{"formula": "a free-standing (101) film of 8 cation layers cut from polar orthorhombic (Pca21) HfO2", "case": "polar axis c, with 1 × (O replaced by 2 F) on each face per 36 Å² cell", "xc": "PBEsol on r2SCAN+rVV10 geometries", "remark": "not checked against measurements; includes the effect of the field from its faces' net charge; the bare film is only metastable; it may have no barrier to the lower form; only metastable", "E_sub per substitution of 2 F for one O on the pristine slab, using HF and producing H2O (negative when energetically favoured) [eV]": -3.116}
{"formula": "a free-standing (101) film of 8 cation layers cut from polar orthorhombic (Pca21) ZrO2", "case": "polar axis c, with 1 × (Cl⁻ added on the positive face and H⁺ added on the negative face) per 37 Å² cell", "xc": "r2SCAN+rVV10", "remark": "not checked against measurements; the bare film is only metastable", "adsorption energy ΔE_ads of HCl on the bare slab, normalized per pair of surface charges added (negative if stabilizing) [eV]": -3.874}
{"formula": "Pca2_1 Hf0.5Zr0.5O2 (100) slab in vacuum (6 cation layers)", "case": "polar axis c, Hf and Zr in alternate planes, with 1 × (O added as a peroxide) on each face per 26 Å² cell", "xc": "r2SCAN on r2SCAN+rVV10 geometries", "remark": "not checked against measurements; the bare film is only metastable", "peroxide formation energy per added O, referenced to the clean slab and O2 (negative = exothermic) [eV]": 0.073}
{"formula": "free-standing wurtzite (P6_3mc) ZnO(0001) slab with 6 cation layers", "case": "2×2 cell, with 4 × (F⁻ added on the positive face and H⁺ added on the negative face) per 36 Å² cell", "xc": "r2SCAN on r2SCAN+rVV10 geometries", "remark": "not checked against measurements; the relaxation didn't fully converge; unsure, as the film's gap is nearly or fully closed in r2SCAN+rVV10; without spin, though a triplet is lower in r2SCAN+rVV10; includes the effect of the field from its faces' net charge; the bare film is only metastable", "adsorption energy ΔE_ads of HF on the bare slab, normalized per pair of surface charges added (negative if stabilizing) [eV]": -1.052}